When La2CoHfO6 (P2_1/c) is calculated with r2SCAN+U, with HSE06's ε∞, the top of the phonon spectrum at Γ with the LO–TO correction applied is 692 1/cm.